Computed values

V2CrCu in P4/mmm by GGA-PBEsol => V/N 12 Å³ per atom